Formula  Space group  Theory  Formation enthalpy [eV atom⁻¹]
LiRh₂Ga₃  P3̄m1  GGA-PBEsol  -0.6
Mg₂ZnGa₄  I4/mmm  r2SCAN meta-GGA  -0.1
Po₂Te₃  P3m1  r2SCAN+rVV10  0.0
DyYO₂S  P3m1  r2SCAN meta-GGA  -3.5
Y₃Ni₄Be₂B₆  Pmmm  r2SCAN meta-GGA  -0.5
CaAlZr₆N₈  R3m  r2SCAN meta-GGA  -1.8
Nd₂Cd₃Zn₃Ge₃  P6̄2m  r2SCAN meta-GGA  -0.4
Lu7SbSe7  F-43m  r2SCAN meta-GGA  -1.8
FeW₂O₆  Immm  r2SCAN meta-GGA  -2.0
ordered Cd₀.₅Zn₀.₅S₂  P4̄  r2SCAN meta-GGA  -0.4
HfZrO  Cmmm  r2SCAN meta-GGA  -1.9
Ti₂CuAl₅  P4/mmm  GGA-PBEsol  -0.4